Calculated properties

Fe₇Nb₅Ta (R3m) by SevenNet-l3i5 (machine-learned potential) => polycrystalline transverse sound velocity 2.628 km/s, elastic-constant Debye temperature TD 363.1 K
Hg₅CdS₆ (P31m) by PET-OMat-S (machine-learned potential) => polycrystalline transverse sound velocity 1.548 km/s, elastic-constant Debye temperature TD 173.2 K